Calculated properties

DD-PBE0 on HSE06 geometries gives the In-Ca pair (In_Ga–Ca_Ga) in wurtzite gallium mononitride (charge +1, spin 1, about Cs symmetry, nucleus: Ga with 4 N at 1.92 to 1.96 Å, 1.96 Å from the atom with the most spin, mean of 2 alike) a quadrupole coupling eQVzz/h of ⁶⁹Ga of 20.1 MHz and a net spin on the atom (in its Voronoi cell) of -0.007 electrons.